Simulation summary

- Zn-for-Ga substitution at a Ga dangling bond with three N back-bonds near the interface of Si3N4 on polar Al0.25Ga0.75N surfaces, within Al0.25Ga0.75N at 0.6 Å from interface 1, formed by Si3N4 and the metal-polar (0001) surface of Al0.25Ga0.75N: HSE06 hybrid DFT (remark: one site in one model; a hybrid's energy for a metal is a doubtful reference; not checked against measurements) passivation reaction energy (negative if exothermic) exchanging atoms with hcp Zn and α-Ga (Fermi level at mid-gap of Al0.25Ga0.75N) 0.49 eV